| formula | symmetry | system | method | remark | result |
|---|---|---|---|---|---|
| LiAsN2 | I-42d | - | diffusion Monte Carlo on cohesion (with LDA's fixed nodes, against r2SCAN) | - | correction by diffusion Monte Carlo to the cohesive energy 0.14 eV per atom |
| BeMnF6 | Cc | - | r2SCAN | the magnetic order is undecided | net moment 0.38 μB/atom |
| AlOBr | Pca21 | - | rev-vdW-DF2 | - | energy of formation -2.26 eV/atom |
| Co2Sb2O5 | P-1 | - | r2SCAN+U+rVV10 | - | largest atomic moment 2.56 μB; magnetisation 0.00 T; lead of parallel spins over the best other order -1 meV per magnetic atom |
| Mn4BeAlB4 | Pmmm | double counting: fixed, bands: pbesol, kelvin: 600 | PBEsol+DMFT at 600 K with a fixed double counting, paramagnetic | - | paramagnet's gap by DMFT 0.0 eV; mass enhancement by DMFT 1.84; electronic heat capacity coefficient γ by DMFT, per formula unit 31.4 mJ/(mol K²); paramagnet's largest lasting local moment along one axis by DMFT 0.67 μB; largest instantaneous local moment along one axis by DMFT 2.04 μB |
| LiCoAsO4 | Pnma | - | r2SCAN+U | - | energy of formation -1.71 eV/atom |
| LaNiB | P2_1/c | - | r2SCAN | - | volume 17.1 Å³/atom |
| Ni2NbSi | I4/mmm | - | r2SCAN | the magnetic order is undecided | largest atomic moment 0.47 μB; magnetisation 0.22 T; size of the spin polarisation at Fermi level 36 %; lead of parallel spins over the best other order 2 meV per magnetic atom |
| Ni6O5(OH)2 | R-3m | - | r2SCAN+U+rVV10 | - | shear modulus 80 GPa; Young's modulus 201 GPa |
| NaCuNi3O8 | R-3m | - | HSE06 | - | net moment 0.00 μB/atom |
| Cs4Au4InBi | I-4 | - | HSEsol | - | computed band gap 0.19 eV |
| Ba2GaO3 | P21 | - | r2SCAN | - | volume 19.1 Å³/atom |
| Sb(BF4)F4 | Cmcm | - | r2SCAN+rVV10 | - | energy of formation -2.63 eV/atom |
| epsilon1-copper germanide | - | (010) surface | r2SCAN | - | surface energy 1.08 J/m2 |
| Mn3Ge5 | P-4n2 | - | r2SCAN | - | density 7.28 g/cm³; energy above competing phases 151 meV/atom; cohesive energy 3.60 eV/atom; states at Fermi level 0.56 per eV per atom |
| Sb2As2Te3 | R-3m | - | r2SCAN+D4 | - | energy of formation -0.01 eV/atom |
| Cd3In2S6 | R3 | - | the RPA on the bulk modulus (on r2SCAN's orbitals) | - | bulk modulus by the RPA 38 GPa |
| Au2IrWSe6 | P2_1/m | - | r2SCAN+rVV10 | - | energy of formation -0.27 eV/atom |
| Li4Mn8Fe3AlO16 | Pm | - | r2SCAN+U | - | net moment 0.78 μB/atom |
| LuFeBC | Pmc2_1 | - | r2SCAN | - | net moment 0.51 μB/atom |
| Er4MgMn | F-43m | (110) surface | r2SCAN | - | surface energy 1.07 J/m2 |
| NiPd5In2 | I4mm | - | r2SCAN | - | bulk modulus 160 GPa |
| Mg2(CH2O2N)(BO3) | P2_1 | (001) surface | r2SCAN+rVV10 | - | surface energy 0.53 J/m2 |
| Zr6NS5O21F15 | P1 | start: HSE06 | derived from G₀W₀@HSE06 | - | widening of HSE06's gap by G0W0 2.34 eV |